Simulation summary

formula & symmetry & theory & result \\
\hline
PuBrCl3 & Cmcm & r2SCAN+rVV10 & electrons per atom (filled shells, Pu 6d) 2.1; electrons per atom (filled shells, Pu 5f) 5.0; band centre from the valence band top (filled shells, Pu 5f) -1.13 eV; electrons per atom (filled shells, Br 4p) 5.2; band centre from the valence band top (filled shells, Br 4p) -1.05 eV; electrons per atom (filled shells, Cl 3p) 5.2 \\
Pu2Pt4GaSi3 & P-4m2 & DFT (r2SCAN) & electrons per atom (filled shells, Ga 4s) 1.1; band centre from the Fermi level (filled shells, Ga 4s) -7.16 eV; electrons per atom (filled shells, Ga 4p) 2.1; band centre from the Fermi level (filled shells, Ga 4p) -3.79 eV; electrons per atom (filled shells, Si 3p) 2.7; band centre from the Fermi level (filled shells, Si 3p) -4.09 eV \\
LaBiOSe2 & P4/nmm & r2SCAN+rVV10 & electrons per atom (filled shells, La 5d) 1.3; band centre from the valence band top (filled shells, La 5d) -2.64 eV; electrons per atom (filled shells, La 4f) 0.2; band centre from the valence band top (filled shells, La 4f) -1.81 eV; electrons per atom (filled shells, Bi 6s) 1.9; band centre from the valence band top (filled shells, Bi 6s) -10.37 eV \\
LiPaNpO6 & P-31c & DFT (r2SCAN) & electrons per atom (filled shells, Np 5f) 3.6; band centre from the valence band top (filled shells, Np 5f) -1.65 eV; electrons per atom (filled shells, O 2p) 4.6; band centre from the valence band top (filled shells, O 2p) -2.47 eV \\
Rb2AgRuBr6 & C2/m & r2SCAN+rVV10 & electrons per atom (filled shells, Rb 4p) 6.0; band centre from the valence band top (filled shells, Rb 4p) -10.57 eV; electrons per atom (filled shells, Ag 4d) 9.9; band centre from the valence band top (filled shells, Ag 4d) -2.63 eV; electrons per atom (filled shells, Ru 4d) 6.8; band centre from the valence band top (filled shells, Ru 4d) -2.18 eV \\
Y(CN2)F & Cmcm & DFT (r2SCAN) & electrons per atom (filled shells, Y 4d) 1.1; band centre from the valence band top (filled shells, Y 4d) -4.28 eV; electrons per atom (filled shells, C 2p) 1.9; band centre from the valence band top (filled shells, C 2p) -5.09 eV; electrons per atom (filled shells, N 2p) 3.9; band centre from the valence band top (filled shells, N 2p) -3.45 eV \\
Na2Y(CO3)2(OH) & C2/c & r2SCAN+rVV10 & electrons per atom (filled shells, Y 4d) 1.2; band centre from the valence band top (filled shells, Y 4d) -3.51 eV; electrons per atom (filled shells, H 1s) 0.3; band centre from the valence band top (filled shells, H 1s) -5.27 eV; electrons per atom (filled shells, C 2p) 1.4; band centre from the valence band top (filled shells, C 2p) -5.96 eV \\
YAg7Al5 & Imm2 & DFT (r2SCAN) & electrons per atom (filled shells, Y 4d) 2.2; band centre from the Fermi level (filled shells, Y 4d) -2.23 eV; electrons per atom (filled shells, Ag 4d) 9.8; band centre from the Fermi level (filled shells, Ag 4d) -5.53 eV; electrons per atom (filled shells, Al 3p) 2.6; band centre from the Fermi level (filled shells, Al 3p) -3.78 eV \\
C9H6BrClO & P2_1/c & r2SCAN+rVV10 & electrons per atom (filled shells, Br 4p) 5.1; band centre from the valence band top (filled shells, Br 4p) -1.53 eV; electrons per atom (filled shells, Cl 3p) 5.1; band centre from the valence band top (filled shells, Cl 3p) -2.38 eV \\
La3SbTe2 & P-3m1 & r2SCAN+rVV10 & electrons per atom (filled shells, La 5d) 2.1; electrons per atom (filled shells, La 4f) 0.2; band centre from the Fermi level (filled shells, La 4f) -1.97 eV; electrons per atom (filled shells, Sb 5s) 1.5; band centre from the Fermi level (filled shells, Sb 5s) -9.29 eV; electrons per atom (filled shells, Sb 5p) 3.7 \\
AgHgI3 & C2/m & r2SCAN+rVV10 & electrons per atom (filled shells, Ag 4d) 9.9; band centre from the valence band top (filled shells, Ag 4d) -3.00 eV; electrons per atom (filled shells, Hg 5d) 10; band centre from the valence band top (filled shells, Hg 5d) -6.66 eV; electrons per atom (filled shells, I 5p) 5.4; band centre from the valence band top (filled shells, I 5p) -2.16 eV \\
MgPtIn2 & Cmcm & DFT (r2SCAN) & electrons per atom (filled shells, Pt 5d) 9.1; band centre from the Fermi level (filled shells, Pt 5d) -3.60 eV; electrons per atom (filled shells, In 5s) 1.2; band centre from the Fermi level (filled shells, In 5s) -5.99 eV; electrons per atom (filled shells, In 5p) 2.4; band centre from the Fermi level (filled shells, In 5p) -3.49 eV \\
Ba2LaBiO6 & I4/m & DFT (r2SCAN) & electrons per atom (filled shells, Ba 5p) 5.9; band centre from the valence band top (filled shells, Ba 5p) -10.75 eV; electrons per atom (filled shells, La 5d) 1.4; band centre from the valence band top (filled shells, La 5d) -1.98 eV; electrons per atom (filled shells, La 4f) 0.3; band centre from the valence band top (filled shells, La 4f) -1.00 eV \\
CaRh3GaSi & P-6m2 & DFT (r2SCAN) & electrons per atom (filled shells, Rh 4d) 8.5; band centre from the Fermi level (filled shells, Rh 4d) -2.46 eV; electrons per atom (filled shells, Ga 4s) 1.2; band centre from the Fermi level (filled shells, Ga 4s) -6.98 eV; electrons per atom (filled shells, Ga 4p) 2.2; band centre from the Fermi level (filled shells, Ga 4p) -3.25 eV \\
NaEuSiO4 & Pnma & DFT (r2SCAN) & electrons per atom (filled shells, Eu 5d) 1.1; band centre from the valence band top (filled shells, Eu 5d) -3.07 eV; electrons per atom (filled shells, Eu 4f) 6.2; band centre from the valence band top (filled shells, Eu 4f) -0.95 eV; electrons per atom (filled shells, Si 3p) 0.9; band centre from the valence band top (filled shells, Si 3p) -4.03 eV \\
C7H6Cl2OS & P212121 & r2SCAN+rVV10 & electrons per atom (filled shells, C 2p) 2.8; band centre from the valence band top (filled shells, C 2p) -4.98 eV; electrons per atom (filled shells, H 1s) 0.7; band centre from the valence band top (filled shells, H 1s) -6.10 eV; electrons per atom (filled shells, O 2p) 4.8; band centre from the valence band top (filled shells, O 2p) -2.90 eV \\
Y3Pd4Sn4 & Immm & DFT (r2SCAN) & electrons per atom (filled shells, Sn 5p) 2.9; band centre from the Fermi level (filled shells, Sn 5p) -2.67 eV \\
LiAcTh2N4 & Cmcm & DFT (r2SCAN) & electrons per atom (filled shells, Ac 6d) 1.4; band centre from the valence band top (filled shells, Ac 6d) -1.99 eV; electrons per atom (filled shells, Ac 5f) 0.4; band centre from the valence band top (filled shells, Ac 5f) -2.03 eV; electrons per atom (filled shells, Th 6d) 1.8; band centre from the valence band top (filled shells, Th 6d) -2.29 eV \\
C3H11Br3InNSi & P2_1/c & r2SCAN+rVV10 & electrons per atom (filled shells, In 5p) 0.9; band centre from the valence band top (filled shells, In 5p) -1.93 eV; electrons per atom (filled shells, Si 3p) 1.7; band centre from the valence band top (filled shells, Si 3p) -3.89 eV; electrons per atom (filled shells, C 2p) 3.7; band centre from the valence band top (filled shells, C 2p) -2.85 eV \\
Hf5NiSn3 & P6_3/mcm & DFT (r2SCAN) & electrons per atom (filled shells, Sn 5p) 3.0; band centre from the Fermi level (filled shells, Sn 5p) -2.99 eV \\
CdVO3 & Pnma & r2SCAN+U & electrons per atom (filled shells, Cd 4d) 9.9; band centre from the valence band top (filled shells, Cd 4d) -7.73 eV; electrons per atom (filled shells, V 3d) 3.0; band centre from the valence band top (filled shells, V 3d) -3.69 eV; electrons per atom (filled shells, O 2p) 5.0; band centre from the valence band top (filled shells, O 2p) -4.04 eV \\
K2CuNbS4 & Fddd & r2SCAN+rVV10 & electrons per atom (filled shells, K 3p) 6.0; band centre from the valence band top (filled shells, K 3p) -13.46 eV; electrons per atom (filled shells, Cu 3d) 9.7; band centre from the valence band top (filled shells, Cu 3d) -1.85 eV; electrons per atom (filled shells, Nb 4d) 4.0; electrons per atom (filled shells, S 3p) 4.7 \\
IrAuZn2 & Cmmm & DFT (r2SCAN) & electrons per atom (filled shells, Ir 5d) 8.5; band centre from the Fermi level (filled shells, Ir 5d) -2.38 eV; electrons per atom (filled shells, Au 5d) 9.8; band centre from the Fermi level (filled shells, Au 5d) -5.32 eV; electrons per atom (filled shells, Zn 3d) 10; band centre from the Fermi level (filled shells, Zn 3d) -7.46 eV \\
Cd2OS & Pnma & DFT (r2SCAN) & electrons per atom (filled shells, Cd 4d) 9.9; band centre from the valence band top (filled shells, Cd 4d) -7.45 eV; electrons per atom (filled shells, O 2p) 5.3; band centre from the valence band top (filled shells, O 2p) -2.42 eV; electrons per atom (filled shells, S 3p) 5.2; band centre from the valence band top (filled shells, S 3p) -2.06 eV \\
Y2Ag3AuAl4 & P-4m2 & DFT (r2SCAN) & electrons per atom (filled shells, Y 4d) 2.1; band centre from the Fermi level (filled shells, Y 4d) -1.99 eV; electrons per atom (filled shells, Ag 4d) 9.7; band centre from the Fermi level (filled shells, Ag 4d) -5.80 eV; electrons per atom (filled shells, Au 5d) 9.6; band centre from the Fermi level (filled shells, Au 5d) -5.37 eV \\
C10H16Br2N2O2S & P-1 & r2SCAN+rVV10 & electrons per atom (filled shells, C 2p) 2.7; band centre from the valence band top (filled shells, C 2p) -5.49 eV; electrons per atom (filled shells, H 1s) 0.7; band centre from the valence band top (filled shells, H 1s) -5.47 eV; electrons per atom (filled shells, O 2p) 4.7; band centre from the valence band top (filled shells, O 2p) -2.95 eV \\
MnCu4Au & Pmmm & DFT (r2SCAN) & electrons per atom (filled shells, Mn 3d) 5.6; band centre from the Fermi level (filled shells, Mn 3d) -3.35 eV; electrons per atom (filled shells, Cu 3d) 9.8; band centre from the Fermi level (filled shells, Cu 3d) -2.99 eV; electrons per atom (filled shells, Au 5d) 9.7; band centre from the Fermi level (filled shells, Au 5d) -4.97 eV \\
rutile NbO2 & P42/mnm & DFT (r2SCAN) & electrons per atom (filled shells, Nb 4d) 2.8; band centre from the Fermi level (filled shells, Nb 4d) -5.14 eV; electrons per atom (filled shells, O 2p) 4.9; band centre from the Fermi level (filled shells, O 2p) -5.70 eV \\
Cu9Au2Ge & P4/mmm & DFT (r2SCAN) & electrons per atom (filled shells, Ge 4p) 3.4; band centre from the Fermi level (filled shells, Ge 4p) -4.35 eV \\
Ir6Zn5Ga & Immm & DFT (r2SCAN) & electrons per atom (filled shells, Ir 5d) 8.4; band centre from the Fermi level (filled shells, Ir 5d) -2.34 eV; electrons per atom (filled shells, Zn 3d) 9.9; band centre from the Fermi level (filled shells, Zn 3d) -6.83 eV; electrons per atom (filled shells, Ga 4s) 1.2; band centre from the Fermi level (filled shells, Ga 4s) -7.68 eV \\
Ba2PbF8 & Cm & DFT (r2SCAN) & electrons per atom (filled shells, Ba 5p) 5.9; band centre from the valence band top (filled shells, Ba 5p) -8.33 eV; electrons per atom (filled shells, Pb 6s) 0.8; band centre from the valence band top (filled shells, Pb 6s) -6.36 eV; electrons per atom (filled shells, Pb 6p) 0.7; band centre from the valence band top (filled shells, Pb 6p) -3.30 eV \\
C9H5ClN2OS & P-1 & r2SCAN+rVV10 & electrons per atom (filled shells, N 2p) 3.6; band centre from the valence band top (filled shells, N 2p) -3.75 eV; electrons per atom (filled shells, S 3p) 3.8; band centre from the valence band top (filled shells, S 3p) -3.55 eV; electrons per atom (filled shells, Cl 3p) 5.1; band centre from the valence band top (filled shells, Cl 3p) -3.14 eV \\